Calculated properties

Compound  Space group  Case  Method  Remark  Result
SbSiTe₃  R3̄  gap: HSE06, wavelength: 365, pitch: 164, height: 292  an index that was given by hand  with an index that was given by hand  efficiency of a flat lens's zone at 365 nm 6.4 %; film's refractive index n at 365 nm 1.00; film's extinction coefficient k at 365 nm 0.60
Ge2ON2  Cmc21  -  Meep, on r2SCAN with the gap of HSE06  -  efficiency of a flat lens's zone at 365 nm 51.5 %
Tl3AsO4  P63  gap: G0W0, wavelength: 365, pitch: 164, height: 292  Meep, on r2SCAN with the gap of G0W0@r2SCAN  -  efficiency of a flat lens's zone at 365 nm 69 %
Ga₂SiSe  I4̄2d  -  Meep, on r2SCAN with the gap of HSE06  -  efficiency of a flat lens's zone at 365 nm 11.2 %
Ba₃Ge₆O₉N₄  P3  gap: G0W0, wavelength: 365, pitch: 164, height: 292  Meep, on r2SCAN with the gap of G0W0@r2SCAN  -  efficiency of a flat lens's zone at 365 nm 39 %
CaMg₂N₂  P3̄m1  -  Meep, on r2SCAN with the gap of HSE06  -  efficiency of a flat lens's zone at 365 nm 57.9 %
Sr₆BiAl(BO₃)₆  R3̄  -  Meep, on r2SCAN with the gap of HSE06  -  efficiency of a flat lens's zone at 365 nm 39 %